Within PBEsol, cadmium zinc selenide (CdZnSe2) (space group P-4m2) is found to have a lowest zone-center optical phonon frequency (negative if imaginary) of 50.96 1/cm.
Within HSE06, Pb2Sn2CdTe5 (space group P3m1) is found to have an E_f of -0.39 eV atom⁻¹.
La2Cu2GeSi (space group P4mm) was studied in PBEsol, where its E_f equals -0.61 eV atom⁻¹.
Within PBEsol, the Ru-Cu-Al compound RuCuAl2 (space group Cm) is found to have a lowest zone-center optical phonon frequency (negative if imaginary) of 120.9 1/cm.
strontium oxide (SrO) (space group P63/mmc) (initial symmetry P63/mmc) was studied in r2SCAN+D3(BJ), where its computed electronic band gap equals 3.01 eV. In the lab, SrO (Fm-3m) shows a band gap of 5.8 eV.
Within PBEsol, HfWVN3 (space group Imm2) is found to have a ρ of 12.04 g cm⁻³, an average nearest-neighbor distance of 2.084 angstrom, a unit-cell parameter a of 3.048 angstrom and a W-site bond length averaged over the 6 nearest neighbours of 2.135 angstrom.
InAl2BN4 (space group P-42m) ((001) plane strained biaxially by +3%, remaining dimensions unchanged) was studied in MS2, where its computed direct gap Eg,dir equals 1.787 eV.
Within r²SCAN, the Sr-Mg-Y compound SrMg2Y (space group Fm-3m) (remark: doubtful: two programs disagree under PBEsol) is found to have an e-ph coupling constant of 0.382.
Pb3CdS2Se2 (space group R3m) was studied in SCAN+rVV10 (remark: doubtful), where its electron band mass equals 0.17 m₀.
Within HSE06, francium rubidium silver arsenide (FrRb2Ag3As2) (space group R-3m) (in the unit cell of FrRb2Ag3Sb2) (remark: without LO-TO splitting) is found to have a highest phonon wavenumber at q = 0 (without LO–TO splitting) of 209 1/cm.
Within HSE06, molybdenum cobalt boride (Mo2CoB2) (space group Immm) (+1% isotropic strain within the (001) plane) is found to have an average DOS within approximately ±0.2 eV of the Fermi level of 0.407 states/eV per atom, an E(ε) − E(0) of 4.247 meV/atom and a half-trace of the in-plane stress tensor (compression negative) of 6.710 GPa.
cesium barium arsenide (CsBaAs) (space group P4/nmm) was studied in PET-OMat-S+D3(BJ) (machine-learned potential), where its average volume per atom equals 45.5 Å³ per atom.